{"formula": "HfTi3O8", "sg": "Immm", "xc": "DFT-PBE", "remark": "doubtful: the cell and its end members may not have kept one structure", "E_mix (ref. TiO2 and HfO2, both P42/mnm) [meV atom⁻¹]": 16.66}